At the r2SCAN+U level, TlYCu2F8 (I422) shows an E_hull of 38 meV/atom, a ρ_calc of 5.51 g/cm^3 and a formation enthalpy with spin-orbit coupling of -2.723 eV/atom. According to r2SCAN+rVV10, PbN2I2 (C2/m) has a mean Bader basin volume V_Bader of Pb of 26.6 Å³, a mean Bader basin volume V_Bader of N of 19.6 Å³ and a mean Bader basin volume V_Bader of I of 50.5 Å³. At the r²SCAN level, PdPtSi2 (P21/m) shows an electric field gradient (EFG) V_zz at palladium nuclei of 2.84 ×10²¹ V/m², an EFG asymmetry parameter η at the Pd site of 0.21, an absolute value of the nuclear quadrupole coupling constant of palladium of 45.3 MHz and a Pd NQR frequency ν_NQR (highest line) of 13.5 MHz. According to r²SCAN, BaSr2CaAu (P4/mmm) has a DOS(E_F) of 0.88 per eV per atom. At the r²SCAN level, SrSc4In5 (P4/mmm) shows a lightness (L*) of 79, a CIELAB a* (+ red, − green) of 0.00, a b* (CIELAB color) of 2 and a metric chroma C*_ab of 2. At the r²SCAN level, LiCeCu2P2 (P-3m1) shows a solar absorptance α_s (opaque) of 55 %, a visible light transmission (VLT) through a 10 nm film of 27 %, a spectral width of the indefinite-permittivity range of 0.00 eV and a mean imaginary part of the interband dielectric function from 800 to 2500 nm of 9.2. At the r²SCAN level, Ti4TaBi2 (I4/mcm) shows an occupation n_3d per Ti atom of 2.9, a titanium 3d band centre (filled states only, Fermi level at zero) of -1.30 eV, an occupation n_5d per Ta atom of 4.2, a tantalum 5d band centre (filled states only, Fermi level at zero) of -1.85 eV, an occupation n_6s per Bi atom of 1.7 and a bismuth 6s band centre (filled states only, Fermi level at zero) of -11.05 eV. According to r2SCAN+U, Ba3Fe2NpO9 (P-3m1) has a conduction-band effective mass of 34.00 m_0. At the r²SCAN level, HfTaSi2As2 (P4mm) shows a mean Bader basin volume V_Bader of Hf of 13.1 Å³, a mean Bader basin volume V_Bader of Ta of 13.9 Å³, a mean Bader basin volume V_Bader of Si of 16.5 Å³ and a mean Bader basin volume V_Bader of As of 20.5 Å³. According to r²SCAN, CaLaMgZn (F-43m) has an imaginary part of the interband dielectric function at 3 eV of 6.1 and an imaginary part of the interband dielectric function at 5 eV of 4.6. According to r²SCAN, SrAg3As2 (C2/m) has a mean Bader charge on strontium atoms of 1.45 e, a mean Bader charge on silver atoms of 0.03 e and a mean Bader charge on arsenic atoms of -0.76 e. According to r2SCAN+U, Cu2PtO4 (C2/m) has a mean Bader basin volume V_Bader of Cu of 10.2 Å³, a mean Bader basin volume V_Bader of Pt of 12.9 Å³ and a mean Bader basin volume V_Bader of O of 11.0 Å³.